Calculated properties

WMoSeS$_{3}$ (P3m1), conduction electrons | r2SCAN + spin-orbit coupling (remark: The undoped crystal's own electrons and holes change the coefficient by 10 μV/K or more up to 10¹⁸ per cm³ at 900 K, and the second set's often at heavier doping and lower temperature too. Those values hang on the gap, and on giving electrons and holes the same relaxation time. r2SCAN usually makes a gap too narrow. HSE06 gives these bands a gap of 1.08 eV) | peak relaxation-time-normalized power factor at room temperature 9.5 ×10¹⁰ W/(m K² s) | peak relaxation-time-normalized power factor at 600 K 24 ×10¹⁰ W/(m K² s) | peak relaxation-time-normalized power factor at 900 K 36 ×10¹⁰ W/(m K² s)
BaSnOTe (Pnma) | r2SCAN+rVV10 | root-mean-square displacement of Ba along one axis at 298 K 0.106 Å | root-mean-square displacement of Sn along one axis at 298 K 0.116 Å | root-mean-square displacement of O along one axis at 298 K 0.109 Å | root-mean-square displacement of Te along one axis at 298 K 0.113 Å
CuInGeSe4 (I-4), at 600 K | r2SCAN+rVV10 | phonon thermal conductivity in the a direction inside one 100 nm grain 1.2 W/m-K | intragrain lattice thermal conductivity along b for a grain size of 100 nm 1.2 W/m-K | intragranular κ$_{lat}$ along the c axis (grain size 100 nm) 1.9 W/m-K
Y8C3NS4 (R-3m) | DFT-r2SCAN | ħω_ph at 50% of cumulative ρ(77 K) 18 meV
ZrCuSn$_{2}$ (P4/nmm) | PBEsol + spin-orbit coupling | bulk resistivity at room temperature 30 uOhm cm
TiW$_{7}$ (P4/mmm) | PBEsol + spin-orbit coupling | bulk resistivity at room temperature 6 uOhm cm
Tb$_{2}$SnS$_{5}$ (Pbam), at 300 K | DFT-r2SCAN | 3rd-order/2nd-order force ratio in percent for thermal displacements with classical statistics 17 | Γ$_{4ph}$ as a percentage of Γ$_{total}$ for heat-carrying phonons 5 | percentage contribution of tunneling to thermal conductivity 6
SbAsP$_{2}$ (Cm) | r2SCAN+rVV10 | maximum phonon wavenumber 442 cm-1 | highest Γ-point LO phonon wavenumber 437 cm-1 | mean vibrational frequency 203 cm-1 | Debye temperature from the first moment of the phonon density of states 389 K | width of the widest forbidden frequency range between phonon bands 85 cm-1 | ZPVE 37.7 meV per atom
GeSi$_{3}$O$_{8}$ (P3$_{2}$21) | DFT-HSE06 | high-frequency dielectric constant 2.45 | real part of the refractive index 1.56 | linear birefringence 0.011 | optical reflectivity at photon energies below E$_{g}$ 0.048 | electronic polarizability 12.0 Å³ per formula unit
erniggliite (Tl$_{2}$SnAs$_{2}$S$_{6}$), hole carriers | HSE06 + spin-orbit coupling | Seebeck coefficient α for a doping density of 1e+18/cm³ at 600 K 757 μV K⁻¹ | Seebeck coefficient α for a doping density of 1e+19/cm³ at 600 K 559 μV K⁻¹ | Seebeck coefficient α for a doping density of 1e+20/cm³ at 600 K 362 μV K⁻¹ | Seebeck coefficient α for a doping density of 1e+21/cm³ at 600 K 172 μV K⁻¹
Au$_{2}$O(SeO$_{3}$)$_{2}$ (Pba2) | r2SCAN and r2SCAN+rVV10 | high-frequency dielectric constant 5.09 | lattice contribution to the static dielectric constant 2.23 | real part of the refractive index 2.26 | linear birefringence 0.534 | optical reflectivity at photon energies below E$_{g}$ 0.149 | electronic polarizability 21.6 Å³ per formula unit
MnMo$_{2}$O$_{8}$ (P$\bar{1}$) | r2SCAN+U+rVV10 | maximum phonon wavenumber 1054 cm-1 | highest Γ-point LO phonon wavenumber 1052 cm-1 | mean vibrational frequency 423 cm-1 | Debye temperature from the first moment of the phonon density of states 812 K | width of the widest forbidden frequency range between phonon bands 157 cm-1 | ZPVE 78.7 meV per atom